{"compound": "amorphous indium gallium zinc oxide with an atomic ratio of In:Ga:Zn = 1:1:4", "system": "In atom (bonded to 6 O; 3.90 Å from the defect) at an O vacancy (charge +2; the missing O was bonded to 1 In and 3 Zn; nearest metals Zn at 1.8 Å, Zn at 2.0 Å, Zn at 2.2 Å, In at 2.4 Å and Ga at 3.5 Å)", "method": "LAK on r2SCAN geometries", "remark": "such values missed their lab check, which had only other elements; a learned potential made the glass; the sign means little, as η is near 1", "quadrupole coupling C_Q of ¹¹⁵In [MHz]": 149}
{"compound": "a-In2O3", "system": "In atom (neighbours O at 2.01, 2.10, 2.15, 2.22 and 2.51 Å; nearest metal In at 3.15 Å; 2.44 Å from the defect) at an O vacancy (charge +2; the missing O was bonded to 3 In; nearest metals In at 2.1 Å, In at 2.2 Å, In at 2.4 Å, In at 2.8 Å and In at 3.3 Å)", "method": "HSE06 on r2SCAN geometries", "remark": "such values missed their lab check, which had only other elements; a learned potential made the glass", "quadrupole coupling C_Q of ¹¹⁵In [MHz]": -361, "field-gradient asymmetry η": 0.68}
{"compound": "amorphous indium gallium zinc oxide with an atomic ratio of In:Ga:Zn = 3:1:1", "system": "In atom (bonded to 6 O; to 5 O without the defect; 2.68 Å from the defect) at interstitial H (charge -1; as a hydroxyl; nearest metals Zn at 2.4 Å, In at 2.6 Å, Ga at 2.6 Å, In at 2.7 Å and In at 2.9 Å)", "method": "LAK on r2SCAN geometries", "remark": "such values missed their lab check, which had only other elements; a learned potential made the glass; metals trap two of the electrons, and in HSE06 such forms are almost never as stable as charge +1; includes a lasting rearrangement of the glass; the sign means little, as η is near 1", "quadrupole coupling C_Q of ¹¹⁵In [MHz]": -132}
{"compound": "amorphous indium gallium zinc oxide with an atomic ratio of In:Ga:Zn = 3:2:1", "system": "In atom (with a share of the trapped electrons; neighbours O at 2.17, 2.24, 2.26, 2.27 and 2.31 Å; nearest metal In at 3.09 Å; 1.74 Å from the defect) at an O vacancy (charge 0; the missing O was bonded to 2 In and 1 Ga; nearest metals In at 1.7 Å, In at 1.9 Å, Ga at 2.6 Å, Ga at 3.1 Å and Ga at 3.4 Å)", "method": "HSE06 on r2SCAN geometries", "remark": "such values missed their lab check, which had only other elements; a learned potential made the glass", "quadrupole coupling C_Q of ¹¹⁵In [MHz]": 195, "field-gradient asymmetry η": 0.35}
{"compound": "amorphous indium gallium zinc oxide with an atomic ratio of In:Ga:Zn = 1:1:2", "system": "In atom (bonded to 6 O; 3.97 Å from the defect) at an O vacancy with one H 2.4 Å away (charge -1; as H on metal; the missing O was bonded to 1 In, 1 Ga and 2 Zn; the metals nearest to the vacant site are Zn at 1.5 Å, Zn at 1.6 Å, In at 2.0 Å, Ga at 3.0 Å and Ga at 3.6 Å)", "method": "LAK on r2SCAN geometries", "remark": "such values missed their lab check, which had only other elements; a learned potential made the glass; it may ionize in a larger cell; metals trap two of the electrons, and in HSE06 such forms are almost never as stable as charge +1; includes a lasting rearrangement of the glass", "quadrupole coupling C_Q of ¹¹⁵In [MHz]": -250}
{"compound": "amorphous In-Zn-O with In:Zn = 1:2", "system": "In atom (bonded to 6 O; 3.79 Å from the defect) at interstitial H (charge +1; as a hydroxyl; nearest metals Zn at 2.4 Å, Zn at 2.5 Å, Zn at 2.5 Å, In at 2.6 Å and Zn at 2.6 Å)", "method": "LAK on r2SCAN geometries", "remark": "such values missed their lab check, which had only other elements; a learned potential made the glass; the sign means little, as η is near 1", "quadrupole coupling C_Q of ¹¹⁵In [MHz]": 99}
{"compound": "amorphous In-Zn-O with In:Zn = 2:1", "system": "In atom (bonded to 6 O at 2.08 to 2.32 Å), defect-free, quenched sample 5", "method": "r2SCAN with semicore states", "remark": "such values missed their lab check, which had only other elements; a learned potential made the glass", "quadrupole coupling C_Q of ¹¹⁵In [MHz]": -202}
{"compound": "amorphous In-Zn-O with In:Zn = 5:1", "system": "In atom (bonded to 6 O; 3.92 Å from the defect) at an O vacancy (charge 0; the missing O was bonded to 2 In and 2 Zn; nearest metals In at 1.6 Å, Zn at 1.9 Å, In at 2.2 Å, Zn at 2.7 Å and In at 3.8 Å)", "method": "LAK on r2SCAN geometries", "remark": "such values missed their lab check, which had only other elements; a learned potential made the glass; it may ionize in a larger cell; the sign means little, as η is near 1", "quadrupole coupling C_Q of ¹¹⁵In [MHz]": 110}
{"compound": "amorphous In-Ga-Zn oxide (In:Ga:Zn = 5:1:6)", "system": "In atom (bonded to 4 O; to 5 O without the defect; 2.31 Å from the defect) at an O vacancy (charge +2; the missing O was bonded to 2 In and 2 Zn; nearest metals Zn at 2.1 Å, In at 2.2 Å, In at 2.3 Å, Zn at 2.4 Å and Zn at 3.2 Å)", "method": "LAK on r2SCAN geometries", "remark": "such values missed their lab check, which had only other elements; a learned potential made the glass", "quadrupole coupling C_Q of ¹¹⁵In [MHz]": -212}
{"compound": "amorphous In-Ga oxide (In:Ga = 2:1)", "system": "In atom (bonded to 6 O; 3.32 Å from the defect) at interstitial H (charge -1; as H on metal; nearest metals Ga at 1.8 Å, In at 1.9 Å, Ga at 2.5 Å, Ga at 2.9 Å and Ga at 3.1 Å)", "method": "LAK on r2SCAN geometries", "remark": "such values missed their lab check, which had only other elements; a learned potential made the glass; usually not the lowest form at this charge", "quadrupole coupling C_Q of ¹¹⁵In [MHz]": -272}
{"compound": "amorphous In-Ga-Zn oxide (In:Ga:Zn = 1:4:1)", "system": "In atom (bonded to 6 O; 3.66 Å from the defect) at an O vacancy holding one H (charge -1; as H on metal; the missing O was bonded to 2 Ga and 1 Zn; nearest metals Ga at 1.5 Å, Ga at 1.5 Å, Zn at 2.1 Å, Zn at 3.5 Å and Zn at 3.6 Å)", "method": "HSE06 on r2SCAN geometries", "remark": "such values missed their lab check, which had only other elements; a learned potential made the glass; metals trap two of the electrons, and in HSE06 such forms are almost never as stable as charge +1", "quadrupole coupling C_Q of ¹¹⁵In [MHz]": 96}
{"compound": "amorphous In-Ga-O with In:Ga = 1:1", "system": "In atom (bonded to 5 O; 3.23 Å from the defect) at an O vacancy (charge 0; the missing O was bonded to 3 In and 1 Ga; nearest metals Ga at 1.6 Å, In at 2.1 Å, In at 2.3 Å, In at 2.6 Å and In at 3.2 Å)", "method": "HSE06 on r2SCAN geometries", "remark": "such values missed their lab check, which had only other elements; a learned potential made the glass", "quadrupole coupling C_Q of ¹¹⁵In [MHz]": 199}
{"compound": "amorphous In-Ga-Zn oxide (In:Ga:Zn = 1:2:1)", "system": "In atom (bonded to 5 O; 3.59 Å from the defect) at an O vacancy (charge 0; the missing O was bonded to 2 Ga and 1 Zn; nearest metals Ga at 1.6 Å, Ga at 1.9 Å, Zn at 2.6 Å, Ga at 3.0 Å and Ga at 3.1 Å)", "method": "LAK on r2SCAN geometries", "remark": "such values missed their lab check, which had only other elements; a learned potential made the glass", "quadrupole coupling C_Q of ¹¹⁵In [MHz]": -67}
{"compound": "amorphous indium gallium zinc oxide with an atomic ratio of In:Ga:Zn = 1:3:6", "system": "In atom (bonded to 5 O at 2.08 to 2.28 Å), defect-free, quenched sample 8", "method": "r2SCAN with semicore states", "remark": "such values missed their lab check, which had only other elements; a learned potential made the glass", "quadrupole coupling C_Q of ¹¹⁵In [MHz]": 104}
{"compound": "amorphous indium gallium zinc oxide with an atomic ratio of In:Ga:Zn = 5:1:3", "system": "In atom (bonded to 5 O at 2.03 to 2.24 Å), defect-free, quenched sample 6", "method": "LAK on r2SCAN geometries", "remark": "such values missed their lab check, which had only other elements; a learned potential made the glass", "quadrupole coupling C_Q of ¹¹⁵In [MHz]": -318}
{"compound": "amorphous In-Ga-Zn oxide (In:Ga:Zn = 2:1:3)", "system": "In atom (bonded to 6 O; 3.14 Å from the defect) at an O vacancy holding one H (charge +1; as H on metal; the missing O was bonded to 2 In and 2 Zn; nearest metals Zn at 1.8 Å, In at 2.0 Å, In at 2.5 Å, Zn at 2.7 Å and In at 3.5 Å)", "method": "LAK on r2SCAN geometries", "remark": "such values missed their lab check, which had only other elements; a learned potential made the glass; the sign means little, as η is near 1", "quadrupole coupling C_Q of ¹¹⁵In [MHz]": -117}
{"compound": "amorphous In-Ga-O with In:Ga = 1:5", "system": "In atom (bonded to 6 O; 3.87 Å from the defect) at an O vacancy (charge +2; the missing O was bonded to 3 Ga; nearest metals Ga at 1.4 Å, Ga at 2.2 Å, Ga at 2.4 Å, Ga at 3.4 Å and Ga at 3.5 Å)", "method": "HSE06 on r2SCAN geometries", "remark": "such values missed their lab check, which had only other elements; a learned potential made the glass; the structure isn't a minimum in HSE06; includes a lasting rearrangement of the glass", "quadrupole coupling C_Q of ¹¹⁵In [MHz]": 195}
{"compound": "amorphous InGaZnO4 (cooled at 3 K/ps)", "system": "In atom (with a share of the trapped electrons; neighbours O at 2.22, 2.22, 2.25, 2.50 and 2.58 Å; nearest metal In at 2.86 Å; 1.9 Å from the defect) at an O vacancy (charge 0; the missing O was bonded to 2 In and 2 Zn; nearest metals In at 1.9 Å, In at 1.9 Å, Zn at 2.2 Å, Zn at 2.3 Å and Ga at 3.4 Å)", "method": "HSE06 on r2SCAN geometries", "remark": "such values missed their lab check, which had only other elements; a learned potential made the glass; the sign means little, as η is near 1", "quadrupole coupling C_Q of ¹¹⁵In [MHz]": -305, "field-gradient asymmetry η": 0.98}
{"compound": "amorphous In-Ga-O with In:Ga = 1:2", "system": "In atom (bonded to 5 O; to 6 O without the defect; 3.85 Å from the defect) at interstitial H (charge -1; as H on metal; nearest metals Ga at 1.5 Å, Ga at 1.9 Å, Ga at 2.8 Å, In at 3.0 Å and Ga at 3.1 Å)", "method": "HSE06 on r2SCAN geometries", "remark": "such values missed their lab check, which had only other elements; a learned potential made the glass; usually not the lowest form at this charge", "quadrupole coupling C_Q of ¹¹⁵In [MHz]": -285}
{"compound": "amorphous indium gallium zinc oxide with an atomic ratio of In:Ga:Zn = 2:1:2", "system": "In atom (bonded to 5 O; 2.73 Å from the defect) at interstitial H (charge +1; as a hydroxyl; nearest metals Zn at 2.5 Å, Ga at 2.5 Å, Zn at 2.5 Å, In at 2.7 Å and In at 2.7 Å)", "method": "r2SCAN", "remark": "such values missed their lab check, which had only other elements; a learned potential made the glass; includes a lasting rearrangement of the glass", "quadrupole coupling C_Q of ¹¹⁵In [MHz]": 148, "field-gradient asymmetry η": 0.58}
{"compound": "amorphous In-Zn-O with In:Zn = 1:5", "system": "In atom (bonded to 5 O at 2.10 to 2.21 Å), defect-free, quenched sample 4", "method": "LAK on r2SCAN geometries", "remark": "such values missed their lab check, which had only other elements; a learned potential made the glass", "quadrupole coupling C_Q of ¹¹⁵In [MHz]": 259}
{"compound": "amorphous In-Ga-Zn oxide (In:Ga:Zn = 1:3:2)", "system": "In atom (bonded to 5 O at 2.05 to 2.15 Å), defect-free, quenched sample 8", "method": "LAK on r2SCAN geometries", "remark": "such values missed their lab check, which had only other elements; a learned potential made the glass", "quadrupole coupling C_Q of ¹¹⁵In [MHz]": 281}
{"compound": "amorphous In-Ga-O with In:Ga = 3:1", "system": "In atom (bonded to 4 O at 2.05 to 2.15 Å), defect-free, quenched sample 8", "method": "r2SCAN with semicore states", "remark": "such values missed their lab check, which had only other elements; a learned potential made the glass", "quadrupole coupling C_Q of ¹¹⁵In [MHz]": 238}
{"compound": "amorphous indium gallium zinc oxide with an atomic ratio of In:Ga:Zn = 2:1:1", "system": "In atom (bonded to 7 O; to 6 O without the defect; 2.98 Å from the defect) at an O vacancy with one H 2.1 Å away (charge -1; as H on metal; the missing O was bonded to 2 Ga and 1 Zn; the metals nearest to the vacant site are Ga at 1.6 Å, Zn at 1.9 Å, Ga at 1.9 Å, Ga at 2.7 Å and Zn at 3.4 Å)", "method": "r2SCAN", "remark": "such values missed their lab check, which had only other elements; a learned potential made the glass; it may ionize in a larger cell; metals trap two of the electrons, and in HSE06 such forms are almost never as stable as charge +1", "quadrupole coupling C_Q of ¹¹⁵In [MHz]": -190, "field-gradient asymmetry η": 0.62}